Simulation summary

| Compound | Case | Method | Remark | Result |
|---|---|---|---|---|
| H interstitial defect in a low-density amorphous InGaZnO$_4$ network (5.24 g cm⁻³) | 168-atom model no. 3, E$_F$ = E$_{CBM}$, chemical potential from ½H$_2$ | HISS | a learned potential made the glass; the activation energy is too high, to judge by measurements | E$_{form}$,min + E$_{mig}$ (long-range), charge +1 0.49 eV |
| oxygen vacancy (V_O) in amorphous indium gallium zinc oxide with In:Ga:Zn = 1:2:1 | mean over samples, Fermi level at the conduction band minimum, against ½O$_2$ | HSE06 (relaxed in HSE06) | a learned potential made the glass; not checked against measurements | E$_{form}$,min + E$_{mig}$ (long-range), charge +2 4.02 eV |